DFT results

Task: estimate the PBEsol result for BaRh2S6 (P-31m).
Answer: density of states within about 0.2 eV of the Fermi energy 0.485 states/eV per atom

Task: estimate the r2SCAN result for W2NiAl3 (R-3m).
Answer: density of states within about 0.2 eV of the Fermi energy 0.406 states/eV per atom